crystal & symmetry & system & theory & remark & minimum eigenvalue of ΔP$_{ij}$ = P$_{ij}$(saddle) − ⟨P$_{ij}$(ground state)⟩, averaged over orientations, P being the elastic dipole tensor (positive for expansion) [eV] & ΔP$_{2}$ (ΔP$_{1}$ ≤ ΔP$_{2}$ ≤ ΔP$_{3}$), principal values of the saddle-point elastic dipole minus the orientation-averaged ground-state dipole, positive = expansive [eV] & max. principal value of the migration dipole tensor, transition state minus orientational average of the ground state (> 0 for expansion) [eV] \\
\hline
fcc nickel & - & V$_\text{Ni}$-mediated Nb$_\text{Ni}$ diffusion, path: the lowest for long-range travel & PBEsol & the same calculation in RPBE missed its lab check & -2.2 & 1.3 & 9.1 \\
sphalerite (zinc monosulfide) & - & migration of the Si interstitial, path: the lowest for long-range travel, charge 0 & HSE06 & a rival form or path lies close; not checked against measurements & -6.4 & -0.1 & 3.2 \\
alpha-quartz germanium(IV) oxide & - & migration of the Ga interstitial, path: the lowest for long-range travel along one line, charge +3 & PBEsol & a rival form or path lies close; not checked against measurements & -2.4 & -1.8 & 2.2 \\
ZrSiO4 & I41/amd & As migration by the interstitial mechanism, path: the lowest for long-range travel along one line, charge +3 & PBEsol & a rival form or path lies close; not checked against measurements & -4.2 & -2.0 & 3.9 \\
3C-metallic silver & - & V$_\text{Ag}$-mediated Ga$_\text{Ag}$ diffusion, path: the lowest for long-range travel & r²SCAN & the same calculation in PBEsol missed its lab check & -0.1 & 0.4 & 4.6 \\
theta-aluminum(III) oxide & - & migration of the Fe interstitial, path: the lowest for long-range travel along one line, charge +1 & PBEsol & the supercell may bias an open shell's anisotropy; not checked against measurements & -4.3 & 1.4 & 4.0 \\
zinc-blende gallium monoarsenide & No. 216 & migration of the K interstitial, path: the lowest for long-range travel, charge +1 & r²SCAN & this method missed its lab check & -5.2 & -3.9 & 13.3 \\
rutile tin(IV) oxide & - & V$_\text{Sn}$-mediated Nb$_\text{Sn}$ diffusion, path: the lowest for long-range travel along one line, charge -3 & PBEsol & not checked against measurements & -10.5 & -7.4 & 15.7 \\
hafnon (hafnium(IV) silicate) & - & migration of the Ge interstitial, path: the lowest for long-range travel along one line, charge +4 & HSE06 & depends on the cell's size; a rival form or path lies close; not checked against measurements & -7.0 & -4.6 & 7.1 \\
fluorite calcium difluoride & - & migration of the Ta interstitial, path: the lowest for long-range travel, charge +2 & HSE06 & the supercell may bias an open shell's anisotropy; not checked against measurements & 2.0 & 8.7 & 12.5 \\
cubic boron monoarsenide & - & migration of the Ar interstitial, path: the lowest for long-range travel, charge 0 & PBEsol & not checked against measurements & -3.9 & -2.5 & 17.9 \\
zinc-blende InP & F-43m & Hf migration by the interstitial mechanism, path: the lowest for long-range travel, charge +2 & PBEsol & the same calculation in r2SCAN missed its lab check & -6.4 & -1.7 & 0.0 \\
disilicon dinitride oxide (Si$_{2}$N$_{2}$O) & No. 36 & migration of the Co interstitial, path: the lowest for long-range travel along one line, charge +1 & HSE06 & a rival form or path lies close; the supercell may bias an open shell's anisotropy; not checked against measurements & 3.3 & 3.5 & 6.9 \\
wurtzite zinc monoxide & - & V$_\text{Zn}$-mediated Sc$_\text{Zn}$ diffusion, path: the lowest for long-range travel within one plane, charge -1 & r²SCAN & a rival form or path lies close; not checked against measurements & -0.8 & 1.7 & 8.3 \\